TaNbN2 [P-6m2], (11-20) surface, 8.8 Å film / PBE / theoretical E_gap: 0.0 eV
LiTlGe [P63mc] / PBEsol (remark: without LO-TO splitting) / highest phonon wavenumber at q = 0 (without LO–TO splitting): 213 cm-1
Al2CuAg2 [Immm], (010)-oriented surface, 7.8 Å film / PBEsol / WF: 4.2 eV
CuSi2N3 [Cmc21], (110) surface, 14.2 Å film / HSE06 / theoretical min. direct gap: 3.510 eV
NbS2Cl2 [C2/m] / LDA (remark: doubtful: it includes the strain energy of another functional's geometry) / heat of formation: -1.2 eV/atom
MoWGe2Si2 [C2/m], (100)-oriented surface, 4.0 Å film / PBE / avg. NN distance rNN: 2.546 Å / height difference between the highest and lowest nuclei in the film: 3.196 Å / smallest interatomic separation: 2.522 Å
InScN2 [Pmm2] / PBEsol / heat of formation: -0.9 eV/atom
Cu2Co [I4/mmm] / PBE / unit cell dimension a: 2.497 Å / unit cell dimension c: 11.25 Å / calculated density: 8.810 g cm⁻³ / avg. NN distance rNN: 2.497 Å / smallest interatomic separation: 2.497 Å